With DD-PBE0 on HSE06 geometries, we obtain for the Mo-O pair (Mo(In)–Oᵢ) in bixbyite In₂O₃ (charge 0, spin 1/2, on the In site with 6 O at a mean 2.19 Å, about C1 symmetry, nucleus: In with 6 O at 2.09 to 2.20 Å, 3.89 Å from the atom with the most spin) (remark: the isotropic part lacks core polarization) an isotropic hyperfine coupling constant a_iso for ¹¹⁵In of 68.3 MHz and a ¹¹⁵In dipolar hyperfine coupling T (A∥ = A_iso + 2T) of 2.31 MHz.